DFT results

Formula	Symmetry	experimental value	Method	Result
LiAg5Au4	P-1, #2	-	r2SCAN	bulk modulus 109 GPa
hexagonal cadmium(II) selenide	-	density 5.66 g/cm³ (cadmoselite, wurtzite type, X-ray density), cohesive energy 108.8 kcal/mol, or 2.359 eV per atom (atomization energy per formula unit)	r2SCAN+rVV10	density 5.59 g/cm³; energy above competing phases -376 meV/atom; cohesive energy 2.74 eV/atom